formula & space group & case & method & remark & result \\
\hline
AlN (aluminum nitride) & - & point defect $\mathrm{As_{N}}$, net spin 1 μB at charge +3 and 2 μB at charge +2 & HSE06 hybrid DFT & the spin is unsure & charge-state transition level (2+/3+) referenced to the VBM 0.38 eV; charge-state transition level (2+/3+) under the CBM 5.21 eV \\
HfSiO$_{4}$ & #141 & point defect $\mathrm{Sb_{Hf}}$, net spin 0 μB at charge -3 and 1 μB at charge -4 & HSE06 hybrid DFT & one charge is never the lowest (negative U) & charge-state transition level (4−/3−) referenced to the VBM 6.71 eV; charge-state transition level (4−/3−) under the CBM 0.53 eV \\
Co interstitial defect in hydrogenated amorphous silicon nitride with excess Si (SiN:H, 13 at.% H) & - & mean over cells' lowest sites & HSE06 on r2SCAN geometries & not checked against measurements; the glass is a bond-switching model; this method may prefer other sites; charge or spin leaves the guest in some cells & charge-state transition level (+/2+) referenced to the VBM 0.12 eV \\
ordered Hf$_{0.5}$Zr$_{0.5}$O$_{2}$ & #7 & point defect $\mathrm{Au_{Hf}}$, net spin 0 μB at charge -1 and 1 μB at charge -2 & r2SCAN meta-GGA & this method missed its lab check & charge-state transition level (2−/−) referenced to the VBM 2.31 eV; charge-state transition level (2−/−) under the CBM 2.16 eV \\
cubic Y2O3 & Ia-3 & Al on Y's site next to Ge on Y's site, in its lowest form at each charge & DD-r2SCAN & its two charges lie on unlike sites or axes; not checked against measurements & charge-state transition level (−/+) referenced to the VBM 4.46 eV; rate of change with pressure of E$_{T}$ − E$_{V}$ for the (+1/-1) level 51 meV/GPa; pressure coefficient of the (+1/-1) transition level relative to the conduction band, as depth below the CBM -22 meV/GPa \\
MgAl2O4 spinel & Fd-3m & Hf on Mg's site & HSE06 hybrid DFT & spin-orbit coupling matters here, and is left out; less sure for a partly filled d or f shell; the host's gap may be too narrow & charge-state transition level (−/+) referenced to the VBM 6.70 eV; charge-state transition level (−/+) under the CBM 0.48 eV \\
m-HfO$_{2}$ & - & ($\mathrm{Nb_{Hf}}$ + $\mathrm{F_{i}}$) complex, in its lowest form at each charge & DD-r2SCAN & not checked against measurements & charge-state transition level (0/+) referenced to the VBM 1.52 eV; rate of change with pressure of E$_{T}$ − E$_{V}$ for the (+1/0) level 22 meV/GPa; pressure coefficient of the (+1/0) transition level relative to the conduction band, as depth below the CBM -14 meV/GPa \\
self-trapped holes (a peroxide at charge +2) in amorphous Ga-Zn oxide (Ga:Zn = 1:5) & - & mean over sites at the top of the valence band & HSE06 (relaxed in HSE06) & a learned potential made the glass; not checked against measurements, and a related check on crystals missed & charge-state transition level (0/2+) referenced to the VBM 0.72 eV; charge-state transition level (+/2+) referenced to the VBM 1.09 eV; charge-state transition level (0/+) referenced to the VBM 0.36 eV \\
Pb$_{2}$ZrTiO$_{6}$ (lead zirconium titanium oxide) & #160 & point defect $\mathrm{Co_{Zr}}$ & r2SCAN with HSE06 band edges & less sure for a partly filled d or f shell; the host's gap is unsure; this method missed its lab check & charge-state transition level (0/+) referenced to the VBM 0.54 eV; donor ionization energy (0/+) 3.34 eV; acceptor ionization energy (−/0) 0.95 eV; charge-state transition level (−/0) under the CBM 2.93 eV; charge-state transition level (2−/−) referenced to the VBM 1.74 eV; charge-state transition level (2−/−) under the CBM 2.14 eV \\
rutile GeO$_{2}$ & #136 & ($\mathrm{Al_{Ge}}$ + $\mathrm{Al_{Ge}}$) complex, in its lowest form at each charge & HSE06 hybrid DFT & the pair may not be bound; not checked against measurements & charge-state transition level (2−/−) referenced to the VBM 0.86 eV; rate of change with pressure of E$_{T}$ − E$_{V}$ for the (-1/-2) level 4 meV/GPa; pressure coefficient of the (-1/-2) transition level relative to the conduction band, as depth below the CBM 48 meV/GPa \\
GaN (gallium nitride) & - & ($\mathrm{B_{Ga}}$ + $\mathrm{Va_{Ga}}$) complex, in its lowest form at each charge & HSE06 hybrid DFT & not checked against measurements & charge-state transition level (2−/−) referenced to the VBM 1.88 eV; rate of change with pressure of E$_{T}$ − E$_{V}$ for the (-1/-2) level 3 meV/GPa; pressure coefficient of the (-1/-2) transition level relative to the conduction band, as depth below the CBM 35 meV/GPa \\
ordered In$_{0.5}$Al$_{0.5}$P & #115 & point defect $\mathrm{Mn_{Al}}$ & HSE06 hybrid DFT & less sure for a partly filled d or f shell; this method missed its lab check & acceptor ionization energy (−/0) 0.32 eV; charge-state transition level (−/0) under the CBM 1.95 eV \\
ZnSe (zinc selenide) & - & point defect $\mathrm{Ir_{Zn}}$ & HSE06 hybrid DFT & spin-orbit coupling matters here, and is left out; less sure for a partly filled d or f shell; the host's gap may be too narrow & charge-state transition level (0/+) referenced to the VBM 0.66 eV; donor ionization energy (0/+) 1.76 eV; acceptor ionization energy (−/0) 2.11 eV; charge-state transition level (−/0) under the CBM 0.31 eV \\
Cu2O & Pn-3m & Rh on Cu's site & r2SCAN with HSE06 band edges & spin-orbit coupling matters here, and is left out; less sure for a partly filled d or f shell & charge-state transition level (0/+) referenced to the VBM 0.82 eV; donor ionization energy (0/+) 1.21 eV; acceptor ionization energy (−/0) 1.65 eV; charge-state transition level (−/0) under the CBM 0.39 eV \\
γ-InSe & #160 & point defect $\mathrm{Ni_{i}}$ & HSE06 hybrid DFT & a lower state may be missing; less sure for a partly filled d or f shell; this method missed its lab check & charge-state transition level (0/+) referenced to the VBM 0.70 eV; donor ionization energy (0/+) 0.45 eV \\
beta-SiC & - & point defect $\mathrm{Au_{Si}}$, net spin 3 μB at charge 0 and 2 μB at charge -1 & DD-r2SCAN & the spin is unsure & acceptor ionization energy (−/0) 1.84 eV; charge-state transition level (−/0) under the CBM 0.77 eV \\
Bi3SbTe6 & R-3m & interstitial O, an ordered alloy & HSE06 hybrid DFT & a charge may not be stable; a lower state may be missing; spin-orbit coupling matters here, and is left out; this method missed its lab check & charge-state transition level (2−/0) referenced to the VBM 0.52 eV; charge-state transition level (2−/0) under the CBM 0.20 eV \\
Al2SbAs & P-4m2 & Pb on Al's site, an ordered alloy & DD-RSH-CAM & spin-orbit coupling matters here, and is left out; a charge may not be stable; this method missed its lab check & acceptor ionization energy (−/0) 1.39 eV; charge-state transition level (−/0) under the CBM 0.03 eV \\
bixbyite In$_{2}$O$_{3}$ & - & point defect $\mathrm{Y_{In}}$, on the In site with 6 O neighbours at a mean 2.19 Å, net spin 1 μB at charge +1 and 0 μB at charge 0 & HISS & the host itself traps this carrier about as well; this method missed its lab check & charge-state transition level (0/+) referenced to the VBM 0.56 eV; donor ionization energy (0/+) 2.98 eV \\
Nb substitutional at the Te site of freestanding single-layer 2H-MoTe$_{2}$ & - & - & r2SCAN+rVV10 & such values missed their lab check & charge-state transition level (2−/−) referenced to the VBM 1.74 eV; charge-state transition level (2−/−) under the CBM -0.57 eV; (-1/-2) transition level referenced to vacuum -3.33 eV \\
β-Si$_{3}$N$_{4}$ & #176 & ($\mathrm{B_{Si}}$ + $\mathrm{C_{Si}}$) complex, net spin 0 μB at charge -1 and 1 μB at charge -2 & HSE06 hybrid DFT & the pair isn't bound at some charges & charge-state transition level (2−/−) referenced to the VBM 4.40 eV; charge-state transition level (2−/−) under the CBM 1.37 eV \\
monoclinic ZrO2 & P21/c & La on Zr's site next to interstitial H, in its lowest form at each charge & r2SCAN meta-GGA & not checked against measurements & charge-state transition level (2−/0) referenced to the VBM 3.31 eV; rate of change with pressure of E$_{T}$ − E$_{V}$ for the (0/-2) level -2 meV/GPa; pressure coefficient of the (0/-2) transition level relative to the conduction band, as depth below the CBM 3 meV/GPa \\
anatase TiO$_{2}$ & - & point defect $\mathrm{Mg_{Ti}}$, net spin 1 μB at charge -1 and 0 μB at charge -2 & HISS & one charge is never the lowest (negative U); this method missed its lab check & charge-state transition level (2−/−) referenced to the VBM 1.57 eV; charge-state transition level (2−/−) under the CBM 2.89 eV \\
alpha-Al$_{2}$O$_{3}$ & - & ($\mathrm{Hf_{Al}}$ + $\mathrm{Si_{Al}}$) complex, in its lowest form at each charge & DD-r2SCAN & not checked against measurements & charge-state transition level (2−/0) referenced to the VBM 8.73 eV; rate of change with pressure of E$_{T}$ − E$_{V}$ for the (0/-2) level 29 meV/GPa; pressure coefficient of the (0/-2) transition level relative to the conduction band, as depth below the CBM 21 meV/GPa \\